Simulation summary

## bare Ru(0001) slab, reaction Ru(tmm)(CO)3 → Ru(tmm)(CO)2* + CO* (Ru(tmm)(CO)3 = tricarbonyl(trimethylenemethane)ruthenium) at a full inhibitor layer of diethyl disulfide (bound by Et2S2 → 2 C2H5S*; 2.5 per nm²), less one molecule per cell,, 1.57 nm² cell, gas at 10 Pa
transition-state theory on r2SCAN+rVV10 results
remark: not checked against measurements; from a constrained structure, not a true saddle; the inhibitors move aside, over an unknown barrier; with estimated vibrations
log10 of the net rate per site in s⁻¹, ignoring competing reactions (150 °C): 4.2
log10 of the net rate per site in s⁻¹, ignoring competing reactions (250 °C): 4.2
log10 of the net rate per site in s⁻¹, ignoring competing reactions (350 °C): 4.1

## OH-terminated amorphous HfO2 (6.7 OH nm⁻²), reaction HfCl4 → HfCl3* + Cl* at a full inhibitor layer of isopropanol (bound by iPrOH + OH* → C3H7O* + H2O; 5.0 per nm²), 1.19 nm² cell, gas at 10 Pa
transition-state theory on r2SCAN+rVV10 results
remark: not checked against measurements; from a constrained structure, not a true saddle; includes a rearrangement of the surface; one patch of a glass that a learned potential made; other bonds change too; the product can fall back, so it assumes a further step that takes 1 s; with estimated vibrations
log10 of the net rate per site in s⁻¹, ignoring competing reactions (150 °C): -10.7
log10 of the net rate per site in s⁻¹, ignoring competing reactions (250 °C): -9.0
log10 of the net rate per site in s⁻¹, ignoring competing reactions (350 °C): -8.5

## clean TiN(100), reaction MoO2Cl2 → MoO2Cl* + Cl* at a full inhibitor layer of benzaldehyde (bound by benzaldehyde → benzaldehyde*; 2.2 per nm²), 1.78 nm² cell, gas at 10 Pa
transition-state theory on r2SCAN+rVV10 results
remark: not checked against measurements; from a constrained structure, not a true saddle; its electronic state is in doubt; other bonds change too; the inhibitors move aside, over an unknown barrier; with estimated vibrations
log10 of the net rate per site in s⁻¹, ignoring competing reactions (250 °C): 4.2
log10 of the net rate per site in s⁻¹, ignoring competing reactions (400 °C): 4.2
log10 of the net rate per site in s⁻¹, ignoring competing reactions (550 °C): 4.1

## bare W(110) slab, reaction MoF6 → MoF5* + F* at a full inhibitor layer of butanethiol (bound by BuSH → C4H9S* + ½ H2; 6.1 per nm²), less one molecule per cell,, 1.48 nm² cell, gas at 10 Pa
transition-state theory on optB88-vdW//r2SCAN+rVV10 results
remark: not checked against measurements; an unconfirmed saddle; the inhibitors move aside, over an unknown barrier; the product can fall back, so it assumes a further step that takes 1 s; the reference layer relaxed to a lower form; with estimated vibrations
log10 of the net rate per site in s⁻¹, ignoring competing reactions (250 °C): 4.2
log10 of the net rate per site in s⁻¹, ignoring competing reactions (400 °C): 3.9
log10 of the net rate per site in s⁻¹, ignoring competing reactions (550 °C): 3.5

## OH-terminated amorphous SiO2 (4.1 OH nm⁻²), reaction O-H* + HfCl4 → O-HfCl3* + HCl at a full inhibitor layer of phenylphosphonic acid (bound by PhPO3H2 + OH* → PC6H6O3* + H2O; 3.4 per nm²), less one molecule per cell,, 1.45 nm² cell, gas at 10 Pa
transition-state theory on optB88-vdW//r2SCAN+rVV10 results
remark: not checked against measurements; one patch of a glass that a learned potential made; the slab has a lower form; with estimated vibrations
log10 of the net rate per site in s⁻¹, ignoring competing reactions (150 °C): -6.2
log10 of the net rate per site in s⁻¹, ignoring competing reactions (250 °C): -2.5
log10 of the net rate per site in s⁻¹, ignoring competing reactions (350 °C): 0.0

## bare Cu(111) slab, reaction Si(OH)(OtBu)3 → C12H27O4Si* + H* (by O-H scission; Si(OH)(OtBu)3 = tris(tert-butoxy)(hydroxy)silane) at a full inhibitor layer of butanethiol (bound by BuSH → C4H9S* + ½ H2; 6.1 per nm²), less one molecule per cell,, 1.48 nm² cell, gas at 10 Pa
transition-state theory on rev-vdW-DF2//r2SCAN+rVV10 results
remark: not checked against measurements; a surface atom is drawn up, over an unknown barrier; from a constrained structure, not a true saddle; the final products' energy is unknown; the inhibitors move aside, over an unknown barrier; with estimated vibrations
log10 of the net rate per site in s⁻¹, ignoring competing reactions (150 °C): -31.9
log10 of the net rate per site in s⁻¹, ignoring competing reactions (250 °C): -26.2
log10 of the net rate per site in s⁻¹, ignoring competing reactions (350 °C): -22.2